{"compound": "ordered Sc0.5In0.5N", "space_group": "Pmmn", "method": "DFT (PBEsol)", "hole eff. mass (directional harmonic avg.) [m_e]": 0.567, "G_VRH [GPa]": 114.1, "Hill-averaged Young's modulus [GPa]": 286.3, "Hill-averaged Poisson ratio": 0.254, "longitudinal acoustic velocity (polycrystalline average) [km s⁻¹]": 7.267, "polycrystalline transverse sound velocity [km s⁻¹]": 4.172}
{"compound": "Sn2Ge3Se2Te2S", "space_group": "Cm", "method": "DFT (PBEsol)", "remark": "doubtful: the gap is so narrow that the bands may be inverted", "hole eff. mass (directional harmonic avg.) [m_e]": 0.162}
{"compound": "ordered Ga0.75In0.25N", "space_group": "Cm", "method": "DFT (PBEsol)", "hole eff. mass (directional harmonic avg.) [m_e]": 0.368}
{"compound": "Bi4Sb2S9", "system": "2D sheet", "method": "DFT (PBEsol)", "remark": "doubtful", "hole eff. mass (directional harmonic avg.) [m_e]": 1.123}
{"compound": "MgZnSiO4", "space_group": "C2/m", "method": "DFT (PBE)", "hole eff. mass (directional harmonic avg.) [m_e]": 3.150}
{"compound": "Bi2Sb2Se3Te3", "space_group": "Cm", "method": "PBE+D3(BJ)", "remark": "doubtful: the gap is so narrow that the bands may be inverted", "hole eff. mass (directional harmonic avg.) [m_e]": 0.147}
{"compound": "Ga3AsP2O12", "space_group": "C2", "method": "DFT-LDA", "remark": "doubtful", "hole eff. mass (directional harmonic avg.) [m_e]": 3.305}
{"compound": "LaSiGeTaO8", "space_group": "I-4m2", "method": "r2SCAN+D3(BJ)-ATM", "hole eff. mass (directional harmonic avg.) [m_e]": 1.217, "G_VRH [GPa]": 77.68, "Hill-averaged Young's modulus [GPa]": 206.6, "elastic constant C11 [GPa]": 373.6, "elastic constant C12 [GPa]": 61.10, "elastic constant C13 [GPa]": 138.4}